When In2TaVO8 (Amm2, orthorhombic) is calculated with r2SCANh (remark: doubtful: it includes the strain energy of another functional's geometry), the energy of mixing from InVO4 and InTaO4 in the Cmcm structure is 9.199 meV/atom.